Computed values

Compound & Symmetry & Case & Theory & Energy relative to the Cm ordering with 33% unlike pairs [meV per atom] \\
\hline
ordered Sn$_{0.125}$Si$_{0.375}$Ge$_{0.5}$ & Cm, #8 & Cm order with 42% unlike pairs & CHGNet 0.3.0 (machine-learned potential) & 4.218 \\